Computed values

Compound & Symmetry & Case & Theory & Result \\
\hline
ZnBeGe₂As₄ & I4̄ & uniaxially strained by -0.5% along [110] & r²SCAN & lowest optical-branch frequency at the BZ center (negative for an imaginary mode) 90.36 cm^-1 \\
BaCaSbF & P4/nmm & - & r²SCAN & lowest optical-branch frequency at the BZ center (negative for an imaginary mode) 43.81 cm^-1 \\
Heusler FeCo₂Si & - & uniaxially strained by -1.2% along [001] & GGA-PBEsol & lowest optical-branch frequency at the BZ center (negative for an imaginary mode) 224.2 cm^-1 \\
V₃W₂ & Fmmm & - & r²SCAN & lowest optical-branch frequency at the BZ center (negative for an imaginary mode) 86.69 cm^-1 \\
TaCr2 & Fd-3m & -1% uniaxial strain along [111] & PET-OMAD-S (machine-learned potential) & lowest optical-branch frequency at the BZ center (negative for an imaginary mode) 142.9 cm^-1 \\
NaRbTe & P-62m & - & MACE-MPA-0 (machine-learned potential) & lowest optical-branch frequency at the BZ center (negative for an imaginary mode) -82.09 cm^-1 \\
YGe₂TaO₈ & I4̄m2 & - & PET-OMat-S (machine-learned potential) & lowest optical-branch frequency at the BZ center (negative for an imaginary mode) 99.08 cm^-1; directionally averaged lattice thermal conductivity κL at 300 K 8.274 W m⁻¹ K⁻¹; in-plane (⊥ c) lattice thermal conductivity at 300 K 7.414 W m⁻¹ K⁻¹; lattice thermal conductivity parallel to c (300 K) 9.993 W m⁻¹ K⁻¹; average lattice thermal conductivity of the isotopically pure crystal at 300 K 8.312 W m⁻¹ K⁻¹ \\
Zn₄CuY & R3m & - & HSE & lowest optical-branch frequency at the BZ center (negative for an imaginary mode) 73.10 cm^-1 \\
calcium trisulfide & Aea2 & -0.75% (001) biaxial strain & r2SCAN+D3(BJ)-ATM & lowest optical-branch frequency at the BZ center (negative for an imaginary mode) -27.91 cm^-1 \\
CuNi₂Co & R3̄m & - & EAM (force field) & lowest optical-branch frequency at the BZ center (negative for an imaginary mode) 94.11 cm^-1 \\
ordered Ga₀.₂₅Al₀.₇₅As₀.₂₅Sb₀.₇₅ & P3m1 & uniaxially strained by +2.4% along [0001] & PBEsol+D3(BJ) & lowest optical-branch frequency at the BZ center (negative for an imaginary mode) 39.55 cm^-1 \\
AgAu₃ & Pmm2 & P = 3 GPa & r²SCAN & lowest optical-branch frequency at the BZ center (negative for an imaginary mode) 47.64 cm^-1 \\
Au₆PdCd & I4/mmm & - & HSE & lowest optical-branch frequency at the BZ center (negative for an imaginary mode) 56.17 cm^-1 \\
Ni₃S & Cmcm & +4.5% equibiaxial strain in (001), other strain components zero & PET-OMat-S (machine-learned potential) & lowest optical-branch frequency at the BZ center (negative for an imaginary mode) 75.31 cm^-1 \\
Sn2TaSe4Te2 & C2/m & -0.5% biaxial strain in the (001) plane & r2SCAN+D3(BJ) & lowest optical-branch frequency at the BZ center (negative for an imaginary mode) -45.40 cm^-1 \\
Sn₂GeSi₉ & P3m1 & - & GFN1-xTB (tight binding) & lowest optical-branch frequency at the BZ center (negative for an imaginary mode) 31.90 cm^-1 \\